Simulation summary

With DFT (PBEsol), we obtain for FeMnSe3 [P21/m] a near-Fermi-level density of states (DOS, window half-width ≈ 0.2 eV) of 0.815 states/eV per atom, a spin polarization near the Fermi level of -47.66 % and a maximum site-projected spin moment of 2.498 μ_B.
With HSE06 hybrid DFT, we obtain for WPt4Cu3 [I4/mmm] a near-Fermi-level density of states (DOS, window half-width ≈ 0.2 eV) of 0.287 states/eV per atom.
Calculations on Sr2Ga2Bi [Cmmm] with HSE06 hybrid DFT yield a near-Fermi-level density of states (DOS, window half-width ≈ 0.2 eV) of 0.435 states/eV per atom.
Calculations on NbWPtCu [Pmm2] (pressure: 8 GPa) with r2SCAN meta-GGA yield a near-Fermi-level density of states (DOS, window half-width ≈ 0.2 eV) of 0.628 states/eV per atom and a mean carrier speed at the Fermi energy of 4.210 10⁵ m/s.
With r2SCAN meta-GGA, we obtain for Cu2GeS3 [Imm2] (+3% biaxial strain in the (100) plane) a near-Fermi-level density of states (DOS, window half-width ≈ 0.2 eV) of 0.041 states/eV per atom and an avg. in-plane stress (+ = tension) of 4.137 GPa.
With HSE12s, we obtain for Nb3WAl2C2 [P3m1] a near-Fermi-level density of states (DOS, window half-width ≈ 0.2 eV) of 0.299 states/eV per atom, an arithmetic mean of the Voigt and Reuss shear moduli of 132.2 GPa, a modulus of elasticity (Hill average) of 326.0 GPa, a second-order elastic constant C11 of 360.0 GPa, a second-order elastic constant C12 of 93.54 GPa and a second-order elastic constant C13 of 148.8 GPa.
With MS-PBEl, we obtain for NbW2Co4 [I4mm] (lattice parameters set to NbW2Mo4 values) a near-Fermi-level density of states (DOS, window half-width ≈ 0.2 eV) of 0.960 states/eV per atom, a spin polarization near the Fermi level of -2.24 % and a maximum site-projected spin moment of 2.034 μ_B.
With DFT (PBEsol), we obtain for InBi3Se2Te4 [Imm2] a near-Fermi-level density of states (DOS, window half-width ≈ 0.2 eV) of 0.554 states/eV per atom.
With DFT-LDA, we obtain for NiAl2 [Fm-3m] a near-Fermi-level density of states (DOS, window half-width ≈ 0.2 eV) of 0.419 states/eV per atom, a mean carrier speed at the Fermi energy of 9.138 10⁵ m/s, an arithmetic mean of the Voigt and Reuss shear moduli of 58.24 GPa, a modulus of elasticity (Hill average) of 151.6 GPa, a second-order elastic constant C11 of 209.9 GPa and a second-order elastic constant C12 of 86.08 GPa.
Calculations on Sn2GePb [P-6m2] with HSE06 hybrid DFT yield a near-Fermi-level density of states (DOS, window half-width ≈ 0.2 eV) of 0.078 states/eV per atom.
Calculations on RuCo5Cu2 [P-6m2] (+3.38% shear strain between [11-20] and [0001]) with DFT (PBEsol) yield a near-Fermi-level density of states (DOS, window half-width ≈ 0.2 eV) of 0.952 states/eV per atom, a spin polarization near the Fermi level of -39.56 %, a maximum site-projected spin moment of 1.620 μ_B, an energy difference ΔE with respect to the unstrained lattice of 2.954 meV atom⁻¹ and a shearing stress of 2.424 GPa.
Calculations on CoCu [P-6m2] (pressure: 2 GPa) with WC yield a near-Fermi-level density of states (DOS, window half-width ≈ 0.2 eV) of 1.034 states/eV per atom, a mean carrier speed at the Fermi energy of 3.061 10⁵ m/s, a spin polarization near the Fermi level of -65.83 % and a maximum site-projected spin moment of 1.558 μ_B.
Calculations on AuCuZn2 [Pmmn] with vdW-DF3-opt1 yield a near-Fermi-level density of states (DOS, window half-width ≈ 0.2 eV) of 0.294 states/eV per atom.
With r2SCAN meta-GGA, we obtain for TiMnAg6 [P4/mmm] (lattice parameters set to TiMnPd6 values) a near-Fermi-level density of states (DOS, window half-width ≈ 0.2 eV) of 0.597 states/eV per atom, a spin polarization near the Fermi level of 4.12 % and a maximum site-projected spin moment of 4.222 μ_B.
Calculations on ZnGeSe [P3m1] with r2SCAN meta-GGA yield a near-Fermi-level density of states (DOS, window half-width ≈ 0.2 eV) of 0.312 states/eV per atom and a mean carrier speed at the Fermi energy of 8.241 10⁵ m/s.
With BEEF-vdW, we obtain for Nb7Cu [I4/mmm] a near-Fermi-level density of states (DOS, window half-width ≈ 0.2 eV) of 1.084 states/eV per atom.
With HSE06 hybrid DFT, we obtain for Sr2In6Cd [P-3m1] a near-Fermi-level density of states (DOS, window half-width ≈ 0.2 eV) of 0.378 states/eV per atom.
With r²SCAN+SOC, we obtain for CeAu2Ga2 [I4/mmm] (remark: doubtful) a near-Fermi-level density of states (DOS, window half-width ≈ 0.2 eV) of 1.341 states/eV per atom and a maximum site-projected spin moment of 0.887 μ_B.
Calculations on Ru4NiSi5 [C2/m] with LDA (VWN) yield a near-Fermi-level density of states (DOS, window half-width ≈ 0.2 eV) of 0.532 states/eV per atom.
Calculations on Lu5Se4S [I4/mmm] (biaxial ε∥ = -2%, (001) plane) with r2SCAN meta-GGA yield a near-Fermi-level density of states (DOS, window half-width ≈ 0.2 eV) of 0.309 states/eV per atom and an avg. in-plane stress (+ = tension) of -4.479 GPa.
With r²SCAN+SOC, we obtain for ScGa [Pnma] a near-Fermi-level density of states (DOS, window half-width ≈ 0.2 eV) of 0.712 states/eV per atom.
Calculations on TiVGe [I4/mmm] with WC yield a near-Fermi-level density of states (DOS, window half-width ≈ 0.2 eV) of 0.583 states/eV per atom.
With DFT (PBEsol), we obtain for rock-salt indium monophosphide [Fm-3m] a near-Fermi-level density of states (DOS, window half-width ≈ 0.2 eV) of 0.525 states/eV per atom and a mean carrier speed at the Fermi energy of 7.575 10⁵ m/s.
With AM05, we obtain for SrZn2YTe4 [P2/m] a near-Fermi-level density of states (DOS, window half-width ≈ 0.2 eV) of 0.472 states/eV per atom.
Calculations on TiTa2Ge2 [P4/mbm] with WC yield a near-Fermi-level density of states (DOS, window half-width ≈ 0.2 eV) of 0.346 states/eV per atom.
With SOGGA11, we obtain for InBP2 [P3m1] a near-Fermi-level density of states (DOS, window half-width ≈ 0.2 eV) of 0.239 states/eV per atom.
Calculations on scandium diboride [Cmcm] with r2SCAN meta-GGA yield a near-Fermi-level density of states (DOS, window half-width ≈ 0.2 eV) of 0.456 states/eV per atom.
Calculations on HfZrCdC [Amm2] (+3.38% [100]/[010] shear strain) with r2SCAN meta-GGA yield a near-Fermi-level density of states (DOS, window half-width ≈ 0.2 eV) of 0.335 states/eV per atom, an energy difference ΔE with respect to the unstrained lattice of 6.066 meV atom⁻¹ and a shearing stress of 3.312 GPa.
Calculations on Mo2CrN [P63/mmc] with r2SCAN meta-GGA yield a near-Fermi-level density of states (DOS, window half-width ≈ 0.2 eV) of 0.592 states/eV per atom, a spin polarization near the Fermi level of 50.25 % and a maximum site-projected spin moment of 3.105 μ_B.
Calculations on BaHfP2 [P4/nmm] (lattice parameters set to BaTiP2 values) with r2SCAN meta-GGA yield a near-Fermi-level density of states (DOS, window half-width ≈ 0.2 eV) of 0.065 states/eV per atom.
With SCAN, we obtain for Ca2Ag [I4/mcm] a near-Fermi-level density of states (DOS, window half-width ≈ 0.2 eV) of 0.707 states/eV per atom.
Calculations on Ba2NiCu3Si2 [P3m1] with HSE06 hybrid DFT yield a near-Fermi-level density of states (DOS, window half-width ≈ 0.2 eV) of 0.288 states/eV per atom, an arithmetic mean of the Voigt and Reuss shear moduli of 27.66 GPa, a modulus of elasticity (Hill average) of 72.36 GPa, a second-order elastic constant C11 of 146.6 GPa, a second-order elastic constant C12 of 50.95 GPa and a second-order elastic constant C13 of 18.06 GPa.